Computed values

| Compound | Symmetry | Functional | Result |
|---|---|---|---|
| orthorhombic PuCdCsTe3 | Cmcm | r2SCAN+rVV10 | dNN(Cd–Te) 2.80 Å; dNN(Pu–Te) 3.17 Å; dNN(Cs–Te) 3.81 Å |
| TaPd6In | P4/mmm | r²SCAN | nearest-neighbour spacing d(Pd–Pd) 2.74 Å; dNN(Ta–Pd) 2.74 Å; dNN(Pd–In) 2.80 Å |
| trigonal CoZnSr2O2S2 | P3m1 | r²SCAN | dNN(Co–O) 1.85 Å; dNN(Zn–O) 1.88 Å; dNN(Co–S) 2.37 Å; dNN(Sr–O) 2.39 Å; dNN(Zn–S) 2.42 Å |
| tetragonal Zn4Ba2Ge3Si | P-4m2 | r²SCAN | dNN(Zn–Ge) 2.59 Å; dNN(Zn–Si) 2.61 Å; dNN(Ba–Ge) 3.40 Å |
| cubic Mg3Dy | Fm-3m | r²SCAN | dNN(Dy–Mg) 3.16 Å; nearest-neighbour spacing d(Mg–Mg) 3.16 Å |
| ZnMo2O4 | Fd-3m | r2SCAN+U | dNN(Zn–O) 1.98 Å; dNN(Mo–O) 2.14 Å |
| orthorhombic Ga3Au5Ba | Cmcm | r²SCAN | dNN(Au–Ga) 2.49 Å; dNN(Ba–Au) 3.59 Å |
| Tl3Mn2VF9 | P-3m1 | r2SCAN+U | dNN(V–F) 2.10 Å; dNN(Mn–F) 2.12 Å; dNN(Tl–F) 2.97 Å |
| YZn2Sn2 | Cmcm | r²SCAN | nearest-neighbour spacing d(Zn–Zn) 2.58 Å; dNN(Zn–Sn) 2.81 Å; nearest-neighbour spacing d(Sn–Sn) 3.07 Å; dNN(Y–Sn) 3.12 Å |
| rhombohedral SnEu2Br6 | R-3m | r2SCAN+rVV10 | dNN(Eu–Br) 3.01 Å; dNN(Sn–Br) 3.01 Å |
| triclinic Eu3B8O16 | P-1 | r²SCAN | dNN(B–O) 1.35 Å; dNN(Eu–O) 2.39 Å |
| YPuO2Te | I4mm | r²SCAN | dNN(Y–O) 2.25 Å; dNN(Pu–O) 2.32 Å; dNN(Pu–Te) 3.45 Å |
| LaPd6Sn4 | P-6m2 | r²SCAN | dNN(Pd–Sn) 2.63 Å; dNN(La–Sn) 3.34 Å |
| orthorhombic Cd3Nd2Ba4Se10 | Cmc21 | r2SCAN+rVV10 | dNN(Cd–Se) 2.54 Å; dNN(Nd–Se) 2.94 Å; dNN(Ba–Se) 3.23 Å |
| monoclinic MnAg5Br12 | C2/m | r2SCAN+rVV10 | dNN(Mn–Br) 2.45 Å; dNN(Ag–Br) 2.58 Å |
| monoclinic Ba3Sb4O | P21/c | r2SCAN+rVV10 | dNN(Ba–O) 2.46 Å; nearest-neighbour spacing d(Sb–Sb) 2.84 Å |
| rhombohedral In2Zn3Se6 | R3 | r2SCAN+rVV10 | dNN(Zn–Se) 2.39 Å; dNN(In–Se) 2.58 Å |
| tetragonal Au2YLa | P4/mmm | r²SCAN | dNN(La–Au) 3.19 Å; dNN(Y–Au) 3.19 Å |
| tetragonal SnRhCrO6 | P42nm | r2SCAN+U | dNN(Cr–O) 1.93 Å; dNN(Rh–O) 1.95 Å; dNN(Sn–O) 2.03 Å |
| tetragonal ZrMg6Y | P4/mmm | r²SCAN | nearest-neighbour spacing d(Mg–Mg) 3.15 Å; dNN(Mg–Zr) 3.15 Å; dNN(Y–Mg) 3.25 Å |
| tetragonal ordered Na2Se0.5S0.5 | P4/mmm | r²SCAN | dNN(Na–S) 2.85 Å; dNN(Na–Se) 2.91 Å |
| CsCe2Cl6 | P-31m | r2SCAN+U | dNN(Ce–Cl) 2.86 Å; dNN(Cs–Cl) 3.52 Å |
| monoclinic Zn2ScO6P | C2/c | r²SCAN | dNN(P–O) 1.52 Å; dNN(Zn–O) 1.91 Å; dNN(Sc–O) 2.11 Å |
| RbNbNiS3 | P21/m | r²SCAN | dNN(Ni–S) 2.23 Å; dNN(Nb–S) 2.38 Å; dNN(Rb–S) 3.26 Å |
| La2Sb2TeS | P4mm | r2SCAN+rVV10 | nearest-neighbour spacing d(Sb–Sb) 3.03 Å; dNN(La–S) 3.11 Å; dNN(La–Te) 3.14 Å |
| Y3Ir4Ge13 | Pm-3n | r²SCAN | dNN(Ir–Ge) 2.49 Å; nearest-neighbour spacing d(Ge–Ge) 2.59 Å; dNN(Y–Ge) 3.13 Å |
| orthorhombic C8H13NO5S | Cmc21 | r2SCAN+rVV10 | dNN(H–N) 1.02 Å; dNN(C–H) 1.09 Å; dNN(C–O) 1.21 Å; dNN(O–S) 1.50 Å |
| hexagonal Al4Ca3Si2 | P-62m | r²SCAN | dNN(Al–Si) 2.69 Å; nearest-neighbour spacing d(Al–Al) 2.80 Å; dNN(Ca–Al) 2.96 Å |
| Pd2Pt3Ga | C2/m | r²SCAN | dNN(Pt–Ga) 2.64 Å; dNN(Pd–Pt) 2.68 Å |
| tetragonal BiPd5Se | P4/mmm | r²SCAN | dNN(Pd–Se) 2.56 Å; dNN(Pd–Bi) 2.91 Å; nearest-neighbour spacing d(Pd–Pd) 2.91 Å |
| orthorhombic InCd2CsCl6 | Cmcm | r2SCAN+rVV10 | dNN(Cd–Cl) 2.43 Å; dNN(In–Cl) 3.14 Å; dNN(Cs–Cl) 3.37 Å |
| orthorhombic Np2ZnCaO8 | Cmmm | r²SCAN | dNN(Np–O) 1.93 Å; dNN(Zn–O) 2.13 Å; dNN(Ca–O) 2.25 Å |